{"formula": "ZnGa10O16(10-11)", "sg": "No. 160", "xc": "r²SCAN", "remark": "may be polar", "surface formation energy [J/m²]": 1.34}